First-principles data

crystal	space group	case	theory	remark	result	experimental value
SrB2PtO6	R-3	-3.6% biaxial strain in the (0001) plane, other dimensions held	TASK	-	calculated band gap Eg 3.22 eV	-
nickel lead arsenide Ni₅PbAs	P4/mmm, tetragonal	-	optB88-vdW	-	density of states N(E) averaged over approximately EF ± 0.2 eV 0.651 states/eV per atom	-
Ba2Lu2O5	Ima2	-	GGA-PBEsol	-	volume per atom 17.5 A^3/atom	-
anatase (TiO₂)	-	+2% biaxial strain parallel to (001)	GGA-PBEsol	-	calculated direct gap Eg,dir 2.310 eV	unstrained TiO2 (anatase, I41/amd): smallest direct gap 3.5 eV
Bi4S3Te3	Cm	-1.5% biaxial strain in the (0001) plane	PET-OMat-S+D3(BJ) (machine-learned potential)	-	volume per atom 29.0 A^3/atom	-
Li₂SiWO₆	R3, rhombohedral	-	PET-OMat-S (machine-learned potential)	-	elastic stiffness coefficient c44 14.09 GPa; Poisson's ratio (Voigt–Reuss–Hill average) 0.310; polycrystalline longitudinal sound velocity 5.252 km/s; S-wave velocity of the polycrystalline material 2.756 km/s; elastic Debye temperature θD 423.4 K	-
Ta₃Si₅C₈	P3m1, trigonal	-	GGA-PBEsol	-	density of states N(E) averaged over approximately EF ± 0.4 eV 0.307 states/eV per atom	-
ψ-Au₃In₂	-	+1.6% biaxial strain parallel to (101̄0)	GGA-PBEsol	-	density of states N(E) averaged over approximately EF ± 0.2 eV 0.278 states/eV per atom; E_strain 0.783 meV atom⁻¹; avg. in-plane stress (+ = tension) 0.705 GPa	-
Fe3Pd3Ni2	Pmmm	-	BEEF-vdW	-	magnetic moment per atom 1.37 Bohr magnetons per atom	-
Ag₃AsS₃Te	R3m, rhombohedral	-	PET-MAD-S 1.6 (machine-learned potential)	doubtful: it relaxed to a cell whose proportions differ from the given one's by over 8%	elastic stiffness coefficient c44 2.10 GPa; Poisson's ratio (Voigt–Reuss–Hill average) 0.353; polycrystalline longitudinal sound velocity 2.042 km/s; S-wave velocity of the polycrystalline material 0.973 km/s; elastic Debye temperature θD 102.1 K	-
intermetallic Nb₂Ag	P4/nmm, tetragonal	-	GGA-PBEsol	-	formation enthalpy 0.11 eV/atom	-
NaCl-type LaBi	-	-	GGA-PBEsol	-	formation enthalpy -1.06 eV/atom	formation enthalpy -53 kcal/mol (NaCl type)
intermetallic TaCo₃	Pmmn, orthorhombic	-	GGA-PBEsol	-	polycrystalline longitudinal sound velocity 5.482 km/s; S-wave velocity of the polycrystalline material 2.938 km/s; elastic Debye temperature θD 430.4 K	-
barium scandium tantalum oxide Ba₂ScTaO₆	P4/mmm, tetragonal	ε = -1.5% along [001], all other strain components zero	GGA-PBEsol	-	E_strain 3.068 meV atom⁻¹; uniaxial tensile stress (negative in compression) -4.481 GPa	-
CdB₂O₄	Cccm, orthorhombic	-	r²SCAN-L	-	lowest photon energy hν with α ≥ 10 μm⁻¹ 5.258 eV; reflectance (589 nm) 8.657 %; refractive index n (λ = 589 nm) 1.834; optical constant k at λ = 589 nm 0.000; refractive index n (λ = 193 nm) 2.089; optical constant k at λ = 193 nm 0.409	-
intermetallic AuPd₂CuSn₂	P3m1, trigonal	+0.5% uniaxial deformation along [11̄00]	r²SCAN	-	calculated band gap Eg 0.00 eV	-
ZnTe	P63mc	+1% biaxial strain in the (0001) plane	r²SCAN	-	lattice strain Δd/d0 of the (0001) planes -0.559 %	-
intermetallic Ni₅PdIn₉	P31m, trigonal	-	HSE	-	volume per atom 18.0 A^3/atom	-
ordered Sr₀.₅Ca₀.₅O	P3̄m1, trigonal	-	HSE	-	calculated band gap Eg 4.57 eV	-
intermetallic YPt₂Ni	P4/mmm, tetragonal	-	PET-OMat-S (machine-learned potential)	-	Voigt–Reuss–Hill shear modulus 64.89 GPa; E_Hill 170.3 GPa; elastic stiffness coefficient c11 207.2 GPa; elastic stiffness coefficient c12 117.8 GPa; elastic stiffness coefficient c13 122.8 GPa; elastic stiffness coefficient c33 221.3 GPa	-
Cs4Mg2Cd2Sb3As	Fmm2	at 1.5 GPa	GGA-PBEsol	doubtful: the gap is so narrow that the bands may be inverted	CBM effective mass 0.20 m_0	-
Ni₄BSi	P4/mmm, tetragonal	-	optB88-vdW	-	density of states N(E) averaged over approximately EF ± 0.2 eV 0.351 states/eV per atom	-
Ga₄B₂As₅Sb	P3m1, trigonal	-	r²SCAN	-	Voigt–Reuss–Hill shear modulus 50.73 GPa; E_Hill 125.2 GPa; elastic stiffness coefficient c11 144.3 GPa; elastic stiffness coefficient c12 44.78 GPa; elastic stiffness coefficient c13 35.65 GPa; elastic stiffness coefficient c33 189.9 GPa	-
Pt4AsN7	R3	-	HSE	-	calculated direct gap Eg,dir 1.052 eV	-
ordered Sn₀.₂₅Ge₀.₅Si₀.₂₅C	Ama2, orthorhombic	-	GGA-PBEsol	-	calculated band gap Eg 1.21 eV	-
Ge₃Si₄C₃	R3m, rhombohedral	+4.5% uniaxial deformation along [112̄0]	r²SCAN	-	density of states N(E) averaged over approximately EF ± 0.2 eV 0.096 states/eV per atom; E_strain 14.30 meV atom⁻¹; uniaxial tensile stress (negative in compression) 7.068 GPa	-
sodium niobium telluride NaNbTe₂	P6̄m2, hexagonal	-	vdW-DF-cx	-	bulk modulus 51 GPa	-
YCr2AlO6	R3	R3 order with 100% unlike pairs	PBEsol+U	-	maximum local spin moment 2.921 μB	-
molybdenum chloride MoCl₃	Pm3̄m, cubic	P = 1 GPa	GGA-PBEsol	-	refractive index n (λ = 193 nm) 1.259	-
intermetallic Mn₃Ni₅	Cmmm, orthorhombic	-1% uniaxial deformation along [010]	r²SCAN	-	magnetic moment per atom 1.78 Bohr magnetons per atom	-
intermetallic WRu₈	I4/mmm, tetragonal	-	r²SCAN	-	elastic stiffness coefficient c33 484.7 GPa; elastic stiffness coefficient c44 235.4 GPa; Poisson's ratio (Voigt–Reuss–Hill average) 0.275; polycrystalline longitudinal sound velocity 6.529 km/s; S-wave velocity of the polycrystalline material 3.637 km/s; elastic Debye temperature θD 502.5 K	-
corundum-type In₂O₃	R3̄c, rhombohedral	-4.5% uniaxial deformation along [11̄00]	EV93	doubtful	hole eff. mass (directional harmonic avg.) 1.449 m_0	-